{"compound": "monoclinic HfO2", "system": "Cu_i center, charge +3, atom: Hf with 7 O at 2.03 to 2.21 Å and 1 Cu at 2.58 Å, 2.6 Å from the defect", "method": "PBEsol ΔSCF on r²SCAN geometries", "remark": "such values missed their lab check, which had only other elements; the frozen core may make Hf's shifts 10 to 20% too large", "Hf 4f XPS chemical shift relative to the defect-free host [eV]": 0.63}
{"compound": "amorphous HfO2 film on amorphous SiO2", "system": "Hf atom (bonded to 6 O at 1.95 to 2.59 Å; 4.6 Å from the defect's centre; 1.7 Å into the amorphous HfO2 from the interface) at interstitial H (charge +1; 1.7 Å into the amorphous SiO2 from the interface) in a stack", "method": "r²SCAN ΔSCF on HSE06 geometries", "remark": "atoms' shifts narrowly missed their lab check; one small model of the interface; the frozen core made Hf's shifts 21% too large in test molecules", "EB − ⟨EB⟩ for Hf 4f (average taken inside the amorphous HfO2 without the defect) [eV]": 0.49}
{"compound": "amorphous HfO2 on amorphous Al2O3", "system": "Hf atom (bonded to 6 O at 2.02 to 2.54 Å; 2.1 Å from the defect's centre; 4.7 Å into the amorphous HfO2 from the interface) at an O vacancy (charge +1; spin moment 1 μB; 3.1 Å into the amorphous HfO2 from the interface) in a stack", "method": "PBEsol ΔSCF on HSE06 geometries", "remark": "atoms' shifts narrowly missed their lab check; one small model of the interface; the mean of any spin-split line; includes a move of the unpaired electrons, which photoemission may not show; the frozen core made Hf's shifts 21% too large in test molecules", "EB − ⟨EB⟩ for Hf 4f (average taken inside the amorphous HfO2 without the defect) [eV]": 0.24}
{"compound": "overlayer of HfO2 on (001)-oriented InAs terminated by indium atoms", "system": "Hf atom (bonded to 6 O at 1.94 to 2.29 Å; 5.6 Å into the amorphous HfO2 from the interface) in a stack", "method": "HSE06 ΔSCF", "remark": "atoms' shifts narrowly missed their lab check; one small model of the interface; the frozen core made Hf's shifts 21% too large in test molecules", "Hf 4f BE shift (reference: mean peak position inside the amorphous HfO2 film) [eV]": -0.37}
{"compound": "overlayer of HfO2 on (001)-oriented GaAs terminated by gallium atoms", "system": "Hf atom (bonded to 7 O at 1.99 to 2.83 Å; 2.9 Å into the amorphous HfO2 from the interface) in a stack", "method": "HSE06 ΔSCF", "remark": "atoms' shifts narrowly missed their lab check; one small model of the interface; the frozen core made Hf's shifts 21% too large in test molecules", "Hf 4f BE shift (reference: mean peak position inside the amorphous HfO2 film) [eV]": -0.23}
{"compound": "monoclinic HfO2(010) sandwiched between TiN(001) electrodes with an excess of 7.5 O atoms/nm²", "system": "Hf atom (bonded to 6 O at 1.96 to 2.23 Å; 3.0 Å into the monoclinic HfO2(010) from the electrode's outer plane) in a stack", "method": "LAK ΔSCF on r²SCAN geometries", "remark": "atoms' shifts narrowly missed their lab check; one small model of the interface; the shift's zero is unsure by a few tenths of an eV; the frozen core made Hf's shifts 21% too large in test molecules", "core-level shift (CLS) of Hf 4f from its mean binding energy in (010)-oriented monoclinic HfO2 between 3 and 5.5 Å from the metal [eV]": -0.21}
{"compound": "ordered Hf0.5Zr0.5O2", "space_group": "Pc", "system": "(Ga_Hf + V_O) complex, polar orthorhombic phase, Hf and Zr in alternate (001) planes, charge -1, on the O site with 2 Hf at 2.04 to 2.14 Å and 1 Zr at 2.17 Å, atom: Hf with 6 O at 2.01 to 2.24 Å, 2.2 Å from the defect", "method": "PBEsol ΔSCF on r²SCAN geometries", "remark": "such values missed their lab check, which had only other elements; the frozen core may make Hf's shifts 10 to 20% too large", "Hf 4f XPS chemical shift relative to the defect-free host [eV]": -0.16}
{"compound": "orthorhombic Hf0.5Zr0.5O2(100)/amorphous SiO2 stack", "system": "Hf atom (bonded to 6 O at 2.11 to 2.34 Å; 2.0 Å from the defect's centre; 4.0 Å into the orthorhombic Hf0.5Zr0.5O2 from the interface) at an O vacancy (charge 0; 3.0 Å into the orthorhombic Hf0.5Zr0.5O2 from the interface) in a stack", "method": "HSE06 ΔSCF", "remark": "atoms' shifts narrowly missed their lab check; one small model of the interface; the alloy is an ordered stand-in; the frozen core made Hf's shifts 21% too large in test molecules", "core-level Hf 4f binding-energy shift (relative to the mean line inside the orthorhombic Hf0.5Zr0.5O2 without the defect) [eV]": -0.77}